Computed values

formula & system & theory & remark & result \\
\hline
aqueous GeF3-H + HF2⁻ reaction (Ge-H bond broken) & 3 extra explicit H2O, [etchant] = 1 M, associative pathway & ωB97M-V/C-PCM//B3LYP-D4 & this method missed its lab check & Gibbs energy of the reactant complex relative to the separated reactants (25 °C) 38.6 kJ/mol; Gibbs energy of the first intermediate relative to the separated reactants (adduct, 25 °C) -27.7 kJ/mol; Gibbs energy of the second transition state relative to the separated reactants (Ge-F forms and H transfer, 25 °C) -21.6 kJ/mol; Gibbs energy of the second intermediate relative to the separated reactants (adduct, 25 °C) -23.6 kJ/mol; Gibbs energy of the third transition state relative to the separated reactants (Ge-H breaks and H transfer, 25 °C) 24.2 kJ/mol; Gibbs energy of the product complex relative to the separated reactants (25 °C) -90.4 kJ/mol \\
Ge-Si bond breaking by HF2⁻(aq) in SiGe modeled as a Ge(SiH3)2(OH)-SiH3 cluster & direct mechanism with no adduct intermediate, 3 additional explicit waters, etchant concentration 1 mol/L & ωB97M-V/C-PCM//B3LYP-D4 & this method missed its lab check & Gibbs energy of the reactant complex relative to the separated reactants (25 °C) 22.0 kJ/mol; Gibbs energy of the product complex relative to the separated reactants (25 °C) -4.9 kJ/mol \\
Si-Si bond breaking by HF in the presence of H3O⁺ in water for silicon modeled as a SiH(SiH3)2-SiH3 cluster & 3 additional explicit water molecules, 1 M preassociated etchant, associative pathway & PBE0-D3(BJ)/SMD//B3LYP-D4 & this method missed its lab check & Gibbs energy of the reactant complex relative to the separated reactants (25 °C) 30.6 kJ/mol; Gibbs energy of the first transition state relative to the separated reactants (Si-F forms and 4 H transfers, 25 °C) 139.6 kJ/mol; Gibbs energy of the intermediate relative to the separated reactants (adduct, 25 °C) 140.4 kJ/mol; Gibbs energy of the second transition state relative to the separated reactants (Si-Si breaks and H transfer, 25 °C) 154.3 kJ/mol; Gibbs energy of the product complex relative to the separated reactants (25 °C) -2.1 kJ/mol \\
the aqueous cleavage of the B-O bond of B(OH)2-OSi(OH)3 (a cluster model of borosilicate glass) by OH⁻ & 3 further explicit waters, etchant at 1 mol/L, associative path & LC-ωPBE-D3(BJ)/SMD//B3LYP-D4 & this method missed its lab check & Gibbs energy of the reactant complex relative to the separated reactants (25 °C) -20.1 kJ/mol; Gibbs energy of the first transition state relative to the separated reactants (B-O forms and H transfer, 25 °C) 23.6 kJ/mol; Gibbs energy of the intermediate relative to the separated reactants (adduct, 25 °C) -29.0 kJ/mol; Gibbs energy of the second transition state relative to the separated reactants (B-O breaks, 25 °C) 20.9 kJ/mol; Gibbs energy of the product complex relative to the separated reactants (25 °C) -25.1 kJ/mol \\
reaction Si(OH)3-OSi(OH)3 + CH3COOH (aq, Si-O cleavage, SiO2 cluster model) & 3 extra explicit H2O, [etchant] = 1 M, associative pathway & r²SCAN-D4/SMD//B3LYP-D4 & this method missed its lab check & Gibbs energy of the reactant complex relative to the separated reactants (25 °C) -0.3 kJ/mol; Gibbs energy of the first transition state relative to the separated reactants (Si-O forms, 25 °C) 51.6 kJ/mol; Gibbs energy of the first intermediate relative to the separated reactants (adduct, 25 °C) 46.2 kJ/mol; Gibbs energy of the second transition state relative to the separated reactants (H transfer, 25 °C) 57.6 kJ/mol; Gibbs energy of the second intermediate relative to the separated reactants (adduct, 25 °C) 60.5 kJ/mol; Gibbs energy of the third transition state relative to the separated reactants (Si-O breaks, 25 °C) 68.5 kJ/mol \\
aqueous oxidation of the Ge-Ge bond of GeH2(GeH3)-GeH3 (a cluster model of germanium) by H2O2 with F⁻ & concerted oxidation pathway, 3 extra explicit waters, 1 mol L⁻¹ pre-associated etchant & ωB97M-V/SMD//B3LYP-D4 & this method missed its lab check & Gibbs energy of the reactant complex relative to the separated reactants (25 °C) 21.2 kJ/mol; Gibbs energy of the product complex relative to the separated reactants (25 °C) -318.3 kJ/mol \\
the aqueous cleavage of the Si-O bond of Si(OPO(OH)2)(OSiH3)2-OSiH3 (a cluster model of SiO2) by HF2⁻ & 3 further explicit waters, etchant at 1 mol/L, associative path & ωB97M-V/SMD//B3LYP-D4 & this method missed its lab check & Gibbs energy of the reactant complex relative to the separated reactants (25 °C) -15.8 kJ/mol; Gibbs energy of the first transition state relative to the separated reactants (Si-F forms and H transfer, 25 °C) 11.3 kJ/mol; Gibbs energy of the first intermediate relative to the separated reactants (adduct, 25 °C) 1.4 kJ/mol; Gibbs energy of the second transition state relative to the separated reactants (2 H transfers, 25 °C) 8.8 kJ/mol; Gibbs energy of the second intermediate relative to the separated reactants (adduct, 25 °C) 5.8 kJ/mol; Gibbs energy of the third transition state relative to the separated reactants (Si-O breaks, 25 °C) 7.7 kJ/mol \\
aqueous cleavage of the Si-H bond of Si(BH3⁻)(SiH3)(OH)-H (a cluster model of silicon with boron) by water & direct mechanism in pure water, no adduct, 3 extra explicit H2O & DLPNO-CCSD(T)/CBS//B3LYP-D4 plus ωB97M-V/SMD solvation & this method missed its lab check & Gibbs energy of the reactant complex relative to the separated reactants (25 °C) 20.8 kJ/mol; Gibbs energy of the transition state relative to the separated reactants (Si-O forms, Si-H breaks and 3 H transfers, 25 °C) 163.7 kJ/mol; Gibbs energy of the product complex relative to the separated reactants (25 °C) -60.3 kJ/mol \\
cleavage of the Si–O bond by the oxygen atom of NH2OH in a Si(OH)2F-OSi(OH)3 cluster representing SiO2 in water & 3 extra explicit H2O, [etchant] = 1 M, associative pathway & r²SCAN-D4/SMD//B3LYP-D4 & this method missed its lab check & Gibbs energy of the reactant complex relative to the separated reactants (25 °C) -9.1 kJ/mol; Gibbs energy of the first transition state relative to the separated reactants (Si-O forms, 25 °C) 18.1 kJ/mol; Gibbs energy of the first intermediate relative to the separated reactants (adduct, 25 °C) -1.6 kJ/mol; Gibbs energy of the second intermediate relative to the separated reactants (adduct, 25 °C) 58.5 kJ/mol; Gibbs energy of the third transition state relative to the separated reactants (Si-O breaks, 25 °C) 65.5 kJ/mol; Gibbs energy of the product complex relative to the separated reactants (25 °C) 24.7 kJ/mol \\
reaction Si(OH)3-OSn(OH)3 + H3PO4 (aqueous Si–O cleavage, Sn silicate cluster model) & 3 extra explicit H2O, [etchant] = 1 M, associative pathway & ωB97M-V/SMD//B3LYP-D4 & this method missed its lab check; includes the metal's uptake of water; the metal may hold too few waters; forms with a further bridge, which can be much lower, were left out & Gibbs energy of the reactant complex relative to the separated reactants (25 °C) -40.1 kJ/mol; Gibbs energy of the first transition state relative to the separated reactants (Si-O forms, 25 °C) -6.8 kJ/mol; Gibbs energy of the first intermediate relative to the separated reactants (adduct, 25 °C) -11.8 kJ/mol; Gibbs energy of the second transition state relative to the separated reactants (H transfer, 25 °C) -3.0 kJ/mol; Gibbs energy of the second intermediate relative to the separated reactants (adduct, 25 °C) -8.7 kJ/mol; Gibbs energy of the third intermediate relative to the separated reactants (adduct, 25 °C) 11.6 kJ/mol \\
aqueous reaction Al(OH)2(H2O)-OSi(OH)3 + HF (Al–O cleavage, Al silicate cluster model) & plus 3 explicit H2O, etchant conc. 1 M, route beginning with attachment of the incoming group to the metal & PBE0-D3(BJ)/SMD//B3LYP-D4 & this method missed its lab check; includes the metal's uptake of water; the metal may hold too few waters; forms with a further bridge, which can be much lower, were left out & Gibbs energy of the reactant complex relative to the separated reactants (25 °C) -19.0 kJ/mol; Gibbs energy of the first transition state relative to the separated reactants (Al-F forms and H transfer, 25 °C) 11.3 kJ/mol; Gibbs energy of the first intermediate relative to the separated reactants (with the bond whole and a new group other than water on the metal, 25 °C) -52.4 kJ/mol; Gibbs energy of the second transition state relative to the separated reactants (H transfer, 25 °C) -16.7 kJ/mol; Gibbs energy of the second intermediate relative to the separated reactants (with the bond whole and a new group other than water on the metal, 25 °C) -24.5 kJ/mol; Gibbs energy of the third transition state relative to the separated reactants (Al-O breaks, 25 °C) -4.8 kJ/mol \\
aqueous oxidation of the Si-Si bond of SiH3-SiH3 (a cluster model of silicon) by HO2⁻ & stepwise oxidative pathway, 1 M etchant, 3 added explicit waters & r²SCAN-D4/SMD//B3LYP-D4 & this method missed its lab check & Gibbs energy of the reactant complex relative to the separated reactants (25 °C) 26.6 kJ/mol; Gibbs energy of the first transition state relative to the separated reactants (Si-O forms, 25 °C) 31.7 kJ/mol; Gibbs energy of the intermediate relative to the separated reactants (with the bond whole, 25 °C) 20.3 kJ/mol; Gibbs energy of the second transition state relative to the separated reactants (Si-O forms, Si-Si breaks and O-O breaks, 25 °C) 22.7 kJ/mol; Gibbs energy of the product complex relative to the separated reactants (25 °C) -499.6 kJ/mol \\
H3O⁺-assisted hydrolytic B–F bond scission in aqueous [BF3–F]⁻ & direct mechanism with no adduct intermediate, 3 additional explicit waters, etchant concentration 1 mol/L & ωB97M-V/SMD//B3LYP-D4 & this method missed its lab check & Gibbs energy of the reactant complex relative to the separated reactants (25 °C) 24.7 kJ/mol; Gibbs energy of the transition state relative to the separated reactants (B-O forms, B-F breaks and 2 H transfers, 25 °C) 119.3 kJ/mol; Gibbs energy of the product complex relative to the separated reactants (25 °C) 51.4 kJ/mol \\
aqueous oxidation of the Si-Si bond of SiH-Si under the dimer of a nine-atom cage cut from Si(100) and capped with H (a cluster model of silicon) by H2O2 & stepwise oxidative pathway, 1 M etchant, 3 added explicit waters & ωB97M-V/C-PCM//B3LYP-D4 & this method missed its lab check & Gibbs energy of the reactant complex relative to the separated reactants (25 °C) 31.1 kJ/mol; Gibbs energy of the intermediate relative to the separated reactants (with the bond whole, 25 °C) 105.7 kJ/mol; Gibbs energy of the second transition state relative to the separated reactants (Si-O forms, Si-Si breaks, O-O breaks and 2 H transfers, 25 °C) 138.2 kJ/mol; Gibbs energy of the product complex relative to the separated reactants (25 °C) -447.7 kJ/mol \\
Zr–N bond-breaking reaction of Zr(OH)3-NH2 (a cluster representing an oxidized zirconium nitride surface) with F⁻ in water & plus 3 explicit H2O, etchant conc. 1 M, route beginning with attachment of the incoming group to the metal & PBE0-D3(BJ)/SMD//B3LYP-D4 & this method missed its lab check; includes the metal's uptake of water; the metal may hold too few waters & Gibbs energy of the reactant complex relative to the separated reactants (25 °C) -65.4 kJ/mol; Gibbs energy of the first transition state relative to the separated reactants (Zr-F forms, 25 °C) -34.6 kJ/mol; Gibbs energy of the intermediate relative to the separated reactants (with the bond whole and a new group other than water on the metal, 25 °C) -93.3 kJ/mol; Gibbs energy of the second transition state relative to the separated reactants (Zr-N breaks, 25 °C) -58.1 kJ/mol; Gibbs energy of the product complex relative to the separated reactants (25 °C) -81.5 kJ/mol \\
Si–Si bond cleavage by aqueous HF2⁻ at the (100)-like Si(OH)F-Si edge site of the H-terminated Si10 cage cluster & 3 extra explicit H2O, [etchant] = 1 M, associative pathway & ωB97M-V/SMD//B3LYP-D4 & this method missed its lab check & Gibbs energy of the reactant complex relative to the separated reactants (25 °C) 13.5 kJ/mol; Gibbs energy of the first transition state relative to the separated reactants (Si-F forms, 25 °C) 25.8 kJ/mol; Gibbs energy of the first intermediate relative to the separated reactants (adduct, 25 °C) 4.2 kJ/mol; Gibbs energy of the second transition state relative to the separated reactants (Si-Si breaks, 25 °C) 27.0 kJ/mol; Gibbs energy of the second intermediate relative to the separated reactants (with the bond broken and a new group on the center, 25 °C) 20.1 kJ/mol; Gibbs energy of the third transition state relative to the separated reactants (H transfer, 25 °C) 27.7 kJ/mol \\